Simulation summary

wurtzite-type CoO(0001) surface with a bridging OH coverage of 5.7 nm⁻² (model of the native oxide of Co), reaction Ru(tmm)(CO)3 → C7H5O3Ru* + H* (by C-H scission, and then H2O leaves to the gas; Ru(tmm)(CO)3 = tricarbonyl(trimethylenemethane)ruthenium) at a full inhibitor layer of aniline (bound by aniline + OH* → C6H6N* + H2O; 3.6 per nm²), 1.40 nm² surface unit cell | r2SCAN+rVV10 (remark: not checked against measurements; from a constrained structure, not a true saddle) | transition-state energy (relative to the separated reactants) 1.21 eV | activation barrier (from the adsorbed state) 1.90 eV | shift of the transition-state energy by the inhibitor (inhibited less uninhibited surface, each at its best site) 0.98 eV
clean TiN (100) facet, reaction ZrCp(NMe2)3 → Zr(NMe2)3* + C5H5* (ZrCp(NMe2)3 = (cyclopentadienyl)tris(dimethylamido)zirconium), 1.16 nm² surface unit cell | r2SCAN+rVV10 (remark: this method missed its lab check on barriers; from a constrained structure, not a true saddle) | transition-state energy (relative to the separated reactants) -1.26 eV
amorphous HfO₂ with 6.7 OH per 100 Å² of surface, reaction Hf(NMe2)4 → HfC8H24N4(H)* (in which the surface's O-H bond parts, with what it took from the surface in brackets; Hf(NMe2)4 = tetrakis(dimethylamido)hafnium) at a full inhibitor layer of FC6H4NH2 (bound by FC6H4NH2 + OH* → C6H5NF* + H2O; 3.3 per nm²), 1.19 nm² surface unit cell | ωB97M-V//r2SCAN+rVV10 (remark: not checked against measurements; one patch of a glass that a learned potential made) | transition-state energy (relative to the separated reactants) -0.53 eV | activation barrier (from the adsorbed state) 0.41 eV | reaction energy (from the separated reactants to the adsorbed products) -0.89 eV
W(110) (clean surface), reaction HfCp(NMe2)3 → C11H22HfN3* + H* (by C-H scission; HfCp(NMe2)3 = (cyclopentadienyl)tris(dimethylamido)hafnium) at a full inhibitor layer of 1-octanethiol (bound by OctSH → C8H17S* + ½ H2; 6.1 per nm²), 1.48 nm² surface unit cell | optB88-vdW//r2SCAN+rVV10 (remark: not checked against measurements; from a constrained structure, not a true saddle; the inhibitors move aside, over an unknown barrier) | transition-state energy (relative to the separated reactants) 13.72 eV | activation barrier (from the adsorbed state) 14.42 eV | shift of the transition-state energy by the inhibitor (inhibited less uninhibited surface, each at its best site) 16.24 eV
Ru(101̄0) (clean surface), reaction Ru(EtCp)2 → Ru(EtCp)* + EtCp* (Ru(EtCp)2 = bis(ethylcyclopentadienyl)ruthenium), 0.92 nm² surface unit cell | RPBE//r2SCAN+rVV10 (remark: r2SCAN+rVV10 missed its lab check on barriers; a higher saddle may lie on the way; crowded by its periodic images; its electronic state is in doubt; r2SCAN+rVV10's magnetism here may be an artefact; the saddle may be that of another motion) | transition-state energy (relative to the separated reactants) 0.32 eV
Cu(111) (clean surface), reaction C8H17S* + H2 → OctSH + H* at a full inhibitor layer of 1-octanethiol (bound by OctSH → C8H17S* + ½ H2; 6.1 per nm²), 1.48 nm² surface unit cell | rev-vdW-DF2//r2SCAN+rVV10 (remark: r2SCAN+rVV10 missed its lab check on layers' densities and losses; a higher saddle may lie on the way) | transition-state energy (relative to the separated reactants) 1.19 eV | largest barrier from a minimum on the path itself 0.80 eV
a-Si₃N₄ with 4.3 NH₂/nm² and 4.3 NH/nm², reaction N-H* + MoCp2H2 → N-MoH2(C5H5)* + CpH (MoCp2H2 = bis(cyclopentadienyl)dihydridomolybdenum) at a full inhibitor layer of acetic acid (bound by AcOH + NH2* → C2H3O2* + NH3; 4.3 per nm²), less one molecule per cell,, 1.16 nm² surface unit cell | HSE06-D3(BJ)//r2SCAN+rVV10 (remark: not checked against measurements; its edge-sharing tetrahedra may be unusually reactive; one patch of a glass that a learned potential made; the slab has a lower form) | transition-state energy (relative to the separated reactants) 2.84 eV | activation barrier (from the adsorbed state) 3.75 eV | shift of the transition-state energy by the inhibitor (inhibited less uninhibited surface, each at its best site) 1.42 eV | reaction energy (from the separated reactants to the adsorbed products) 2.10 eV | reaction energy (from the separated reactants to the separated products) 2.39 eV
amorphous Al2O3 with 7.2 F per nm², reaction F* + HfCl4 → Cl* + HfFCl3 at a full inhibitor layer of (dimethylamino)trimethylsilane (bound by SiMe3(NMe2) → SiMe3(NMe2)*; 0.9 per nm²), 1.11 nm² cell | ωB97M-V//r2SCAN+rVV10 (remark: not checked against measurements; from a constrained structure, not a true saddle; one patch of a glass that a learned potential made; the slab has a lower form) | transition-state energy (relative to the separated reactants) -0.92 eV | activation barrier (from the adsorbed state) 0.61 eV | shift of the transition-state energy by the inhibitor (inhibited less uninhibited surface, each at its best site) -0.14 eV
amorphous RuO₂ film on Ru(0001) bearing 3.8 OH/nm² (model of the native oxide on Ru), reaction [C4H9S]* + MoCl5 → Cl* + [C4H9S]MoCl4 at a full inhibitor layer of butanethiol (bound by BuSH + OH* → C4H9S* + H2O; 3.8 per nm²), less one molecule per cell,, 1.57 nm² surface unit cell | r2SCAN+rVV10 (remark: not checked against measurements; from a constrained structure, not a true saddle; its electronic state is in doubt; one patch of a glass that a learned potential made; the reference layer relaxed to a lower form) | transition-state energy (relative to the separated reactants) -0.89 eV
NiSi(010) (bare, space group Pnma, shortest axis b), reaction Ru(EtCp)2 → Ru(EtCp)* + EtCp* (Ru(EtCp)2 = bis(ethylcyclopentadienyl)ruthenium) at a full inhibitor layer of aniline (bound by aniline → C6H6N* + H*; 2.7 per nm²), less one molecule per cell,, 1.13 nm² surface unit cell | rev-vdW-DF2//r2SCAN+rVV10 (remark: not checked against measurements; from a constrained structure, not a true saddle; the slab has a lower form) | transition-state energy (relative to the separated reactants) 0.25 eV | shift of the transition-state energy by the inhibitor (inhibited less uninhibited surface, each at its best site) 1.76 eV
amorphous SiO2 with 4.1 OH per nm², reaction [C6H5O]* + HfCl4 → Cl* + [C6H5O]HfCl3 at a full inhibitor layer of phenol (bound by phenol + OH* → C6H5O* + H2O; 4.1 per nm²), less one molecule per cell,, 1.45 nm² cell | r2SCAN+rVV10 (remark: not checked against measurements; an unconfirmed saddle; one patch of a glass that a learned potential made; the slab has a lower form) | transition-state energy (relative to the separated reactants) 0.70 eV | activation barrier (from the adsorbed state) 1.33 eV
bare Pt(111), reaction Hf(NMe2)4 → C8H23HfN4* + H* (by C-H scission; Hf(NMe2)4 = tetrakis(dimethylamido)hafnium) at a full inhibitor layer of acetic acid (bound by AcOH → C2H3O2* + ½ H2; 7.2 per nm²), less one molecule per cell,, 1.67 nm² cell | r2SCAN+rVV10 (remark: not checked against measurements; from a constrained structure, not a true saddle) | transition-state energy (relative to the separated reactants) 0.19 eV | activation barrier (from the adsorbed state) 1.41 eV | shift of the transition-state energy by the inhibitor (inhibited less uninhibited surface, each at its best site) 3.71 eV
hydroxylated wurtzite ZnO(0001), with 5.6 bridging OH per nm², reaction O-H* + Hf(NEtMe)4 → O-Hf(NEtMe)3* + HNEtMe (Hf(NEtMe)4 = tetrakis(ethylmethylamido)hafnium), 1.08 nm² cell | rev-vdW-DF2//r2SCAN+rVV10 (remark: r2SCAN+rVV10 missed its lab check on barriers; crowded by its periodic images; other bonds change too; the polar slab has an unscreened field) | transition-state energy (relative to the separated reactants) -2.19 eV
Mo(110) (clean surface), reaction [C2H5O]* + Ru(tmm)(CO)3 → [C2H5O]Ru(tmm)(CO)2* + CO (Ru(tmm)(CO)3 = tricarbonyl(trimethylenemethane)ruthenium) at a full inhibitor layer of ethanol (bound by EtOH → C2H5O* + ½ H2; 5.9 per nm²), less one molecule per cell,, 1.54 nm² surface unit cell | r2SCAN+rVV10 (remark: not checked against measurements; a lower path may exist; from a constrained structure, not a true saddle; the reference layer relaxed to a lower form; the top may be a constrained point on the way into the layer) | transition-state energy (relative to the separated reactants) 0.51 eV
a-MoO₃ with 4.1 OH/nm² (Mo native oxide model), reaction O-H* + Ru(EtCp)2 → O-Ru(EtCp)* + EtCpH (Ru(EtCp)2 = bis(ethylcyclopentadienyl)ruthenium) at a full inhibitor layer of aniline (bound by aniline + OH* → C6H6N* + H2O; 2.7 per nm²), less one molecule per cell,, 1.46 nm² surface unit cell | optB88-vdW//r2SCAN+rVV10 (remark: not checked against measurements; an unconfirmed saddle; one patch of a glass that a learned potential made) | transition-state energy (relative to the separated reactants) -0.87 eV | activation barrier (from the adsorbed state) 0.38 eV | shift of the transition-state energy by the inhibitor (inhibited less uninhibited surface, each at its best site) -0.51 eV
Cu₂O(100) with a bridging OH density of 5.6 nm⁻², as a model of the native oxide on Cu, reaction HfCl4 → HfCl4* (between the inhibitors) at a full inhibitor layer of 3-hexyne (bound by hexyne + H* → C6H11*; 2.8 per nm²), 1.43 nm² surface unit cell | rev-vdW-DF2//r2SCAN+rVV10 (remark: not checked against measurements; a lower path may exist; the top may be a constrained point on the way into the layer) | transition-state energy (relative to the separated reactants) 0.11 eV | activation barrier (from the adsorbed state) 0.94 eV
Co(0001) (clean surface), reaction Hf(NMe2)4 → C8H23HfN4* + H* (by C-H scission; Hf(NMe2)4 = tetrakis(dimethylamido)hafnium) at a full inhibitor layer of butanal (bound by butanal → C4H7O* + ½ H2; 6.1 per nm²), less one molecule per cell,, 1.47 nm² surface unit cell | r2SCAN+rVV10 (remark: not checked against measurements; an unconfirmed saddle; the inhibitors move aside, over an unknown barrier; the reference layer relaxed to a lower form) | transition-state energy (relative to the separated reactants) 1.21 eV | activation barrier (from the adsorbed state) 1.76 eV
bare CoSi₂(111) with the surface stacking sequence Si/Co/Si, reaction Hf(NMe2)4 → C8H23HfN4* + H* (by C-H scission; Hf(NMe2)4 = tetrakis(dimethylamido)hafnium) at a full inhibitor layer of aniline (bound by aniline → C6H6N* + H*; 3.6 per nm²), less one molecule per cell,, 1.10 nm² surface unit cell | rev-vdW-DF2//r2SCAN+rVV10 (remark: not checked against measurements; an unconfirmed saddle) | transition-state energy (relative to the separated reactants) 0.20 eV | activation barrier (from the adsorbed state) 1.01 eV | shift of the transition-state energy by the inhibitor (inhibited less uninhibited surface, each at its best site) 2.12 eV
hydroxyl-covered hexagonal La₂O₃(0001) (OH coverage 10.0 nm⁻²), reaction O-H* + Ru(tmm)(CO)3 → O-Ru(CO)3(tmm·H)* (Ru(tmm)(CO)3 = tricarbonyl(trimethylenemethane)ruthenium), 1.20 nm² surface unit cell | ωB97M-V//r2SCAN+rVV10 (remark: r2SCAN+rVV10 missed its lab check on barriers; the saddle may be that of another motion; the slab has a lower form; the surface has many forms, and lower ones may exist) | transition-state energy (relative to the separated reactants) 0.47 eV